Within SevenNet-l3i5+D3(BJ) (machine-learned potential), WMoS2Se2 (Pm, #6) is found to have a heat of formation of -0.8 eV atom⁻¹.
A two-dimensional crystal of ZrSeTe was studied in r²SCAN+D3(BJ)-ATM, where its electron affinity χ equals 4.9 eV.
ZrGe2N4 (R3m, #160) was studied in WC, where its volume equals 12 Å3/atom.
Fe3Co2Ni (Cmmm) was studied in EAM (force field), where its volume equals 11 Å3/atom.